Computed values

With HSE06+D3(BJ), we obtain for a W vacancy near the interface of amorphous HfO2 on monolayer WSe2 (3.2 Å into the monolayer WSe2 from interface 2, at a site bonded to 6 Se) (remark: one site in one model; the carrier is trapped on other atoms nearby; a broken-symmetry spin state; this method missed its lab check) a vertical trap level above E_V of monolayer WSe2 for charge -1 to -2 of 0.97 eV, a lattice relaxation energy following the vertical -1 → -2 transition of 0.24 eV, a vertical trap level above E_V of monolayer WSe2 for charge -2 to -1 of 0.56 eV, a lattice relaxation energy following the vertical -2 → -1 transition of 0.17 eV and a ΔQ (-1/-2) of 2.6 amu^½ Å.